With PBE, we obtain for Cd₃SSeTe₂Zn (space group Cm) a formation energy of -0.5 eV atom⁻¹.

Calculations on a (112̄0) slab of AlAsInP (space group R3m) (12.2 Å thin film) with PBE+D3(BJ) yield an electron affinity of 4.0 eV.

Calculations on C substituting for N (site 3 of 6) in InGaN2 (space group P3m1) (1 in 18) with PBEsol yield an energy of substitution of 3.4 eV.

With PET-MAD-S 1.6 (machine-learned potential), we obtain for a (010) slab of iridium molybdenum oxide IrMoO₅ (space group Amm2) (5.9 Å thin film) a surface energy σ of 1.0 J/m2.